TiVO4 (space group P21/m, #11), (010) face, slab thickness = 7.3 Å by HISS → electron affinity 4.22 eV
KTlCdSnTe4 (space group I222, #23), (010) face, slab thickness = 12.6 Å by MS1 → electron affinity 4.09 eV
Cu2CrSe4 (space group I-42m, #121), two-dimensional structure, 1L by DFT (LDA) → electron affinity 4.79 eV
Sn4PtS5Se5 (space group Cm, #8), two-dimensional structure, 1L by optB88-vdW (remark: doubtful) → electron affinity 5.08 eV
WMo2S5Te (space group Cm, #8), two-dimensional structure, 3 ML by DFT (r2SCAN) (remark: doubtful) → electron affinity 3.71 eV
LaAuSTe (space group R-3m, #166), two-dimensional structure, 2 ML by HSE12s (remark: doubtful) → electron affinity 4.87 eV
NaCdAs (space group Pnma, #62), (001) face, slab thickness = 12.0 Å by DFT (r2SCAN) → electron affinity 3.01 eV
Ba4PbAt4, (001)-oriented film, thickness t ≈ 11 Å (ordered-cell indices), Cl substitution at the outermost At sites by DFT-PBEsol → electron affinity 2.09 eV
V2Ti2O7 (space group P-1, #2), (010) face, slab thickness = 10.0 Å by DFT (r2SCAN) → electron affinity 5.32 eV
MgTiN2 (space group R-3m), (11-20) surface, 10.5 Å film by hybrid DFT (HSE06) → electron affinity 2.94 eV
CdZn2Se3 (space group P21/m), sheet, 1 layer by DFT (LDA) → electron affinity 4.26 eV
SrO (space group P63/mmc), (10-11) surface, 9.0 Å film by N12-SX → electron affinity 2.06 eV; vs measured: SrO (Fm-3m): electron affinity 1 eV
CsRbBi2S4 (space group C2), (100) surface, 19.6 Å film by DFT (LDA) → electron affinity 3.30 eV
TlCO2H (space group Pnna, #52), (001) face, slab thickness = 11.7 Å by HISS+SOC → electron affinity 3.01 eV
BiGaO3 (space group P21/c, #14), (001) face, slab thickness = 11.3 Å by r2SCAN+rVV10 → electron affinity 2.72 eV
Pb3Sn2Se5 (space group Immm), (100) surface, 8.5 Å film by DFT (r2SCAN) → electron affinity 3.48 eV